Calculated properties

triclinic Sc7Ti4N12 in P-1 / r2SCAN meta-GGA / ħω_p (minimum over directions): 1.88 eV / plasma frequency maximized over polarization directions: 2.91 eV / ħω_p,a: 2.89 eV / plasma energy along the b direction: 2.22 eV / unscreened plasma frequency along c: 2.23 eV / rms group velocity of electrons at the Fermi energy: 4.72 10⁵ m/s
monoclinic Li2TiSe3 in C2/m / r2SCAN+rVV10 / ρ: 4.39 g/cm3 / signed distance to the hull of all other phases (positive above): -5 meV per atom / atomization energy per atom: 4.08 eV atom⁻¹
orthorhombic ZnFeO2 in Pmc21 / r2SCAN+U / atomic volume: 12.2 Å3/atom
Sc2ZrTiN4 in R-3m / r2SCAN meta-GGA / logarithmic moment ω_log of the Eliashberg spectral function at the r2SCAN level: 38.1 meV / clean-limit London penetration depth (r2SCAN): 43 nm / coherence length ξ of the defect-free superconductor calculated with the r2SCAN functional: 193 nm / superconducting gap variation over the Fermi surface (r2SCAN): 40 % / λ_ep⟨(ħω)²⟩ with the r²SCAN functional: 1071 meV²
trigonal aluminum monosulfide in P-3m1 / r2SCAN meta-GGA / B_0: 23 GPa
hexagonal ZrNi2Be3 in P6/mmm, (0001) facet / r2SCAN+rVV10 / surface energy: 2.67 J m-2
trigonal NiTiTe2 in P-3m1 / r2SCAN, Reuss's bound at 300 K / Reuss bulk modulus K_R at 300 K (r2SCAN): 54.1 GPa
tetragonal In16O17 in I-4m2 / r2SCAN meta-GGA / net magnetic moment μ: 0.00 Bohr magnetons per atom
TlBi3Te2I6 in P-1, (001) surface / r2SCAN+rVV10 / surface energy: 0.10 J m-2
cubic TiAuIn in F-43m, temperature: 300 / Boltzmann equation in r2SCAN / average lattice thermal conductivity at 300 K from the Boltzmann transport equation with r2SCAN: 13.18 W/(m K) / minimum over directions of the lattice thermal conductivity κ_l at 300 K from r2SCAN Boltzmann transport: 13.18 W/(m K) / anisotropy factor κ_lat(max)/κ_lat(min) at T = 300 K from the BTE with the r2SCAN meta-GGA: 1.00 / mean phonon Γ/ω at 300 K (r2SCAN BTE): 0.80 % / wave-like tunneling fraction of the lattice thermal conductivity at 300 K from the Boltzmann transport equation with r2SCAN: 1.00 %
triclinic BeW6O12 in P1 / Boltzmann equation in r2SCAN / wave-like tunneling fraction of the lattice thermal conductivity at 300 K from the Boltzmann transport equation with r2SCAN: 0.90 % / anisotropy factor κ_lat(max)/κ_lat(min) at T = 300 K from the BTE with the r2SCAN meta-GGA: 1.71 / minimum over directions of the lattice thermal conductivity κ_l at 300 K from r2SCAN Boltzmann transport: 13.37 W/(m K) / mean phonon Γ/ω at 300 K (r2SCAN BTE): 0.91 % / average lattice thermal conductivity at 300 K (r2SCAN): 18.6 W/(m K)
monoclinic CsZnGaTe3 in C2/c, temperature: 300 / r2SCAN meta-GGA / r2SCAN BTE lattice thermal conductivity along c at 300 K: 0.26 W/(m K)
orthorhombic MgScAlO4 in Imma / r2SCAN meta-GGA / ρ: 3.55 g/cm3 / atomization energy per atom: 6.31 eV atom⁻¹
pyrochlore Y2Hf2O7 in Fd-3m / r2SCAN, of the electrons alone, at long wavelengths / birefringence magnitude: 0.000 / optical index n: 2.049
Hf4NbIrBi2 in I4/mcm / r2SCAN+rVV10 (remark: with spin-orbit coupling) / signed distance to the hull of all other phases (positive above): 31 meV per atom
half-Heusler TiCoAs, temperature: 300, bands: hse06, carriers: holes, doping: 19 / AMSET without the carriers' screening of phonons (r2SCAN's bands fitted to HSE06's, with spin-orbit coupling) / Fröhlich scattering rate for holes in the pristine material at 300 K: 18.5 per ps / Seebeck coefficient calculated with AMSET at 300 K and a hole concentration of 10¹⁹ cm⁻³: 400 μV K⁻¹ / best-to-worst-axis S²σ ratio at 300 K from AMSET, at the hole concentration that maximises the best-axis S²σ: 1.0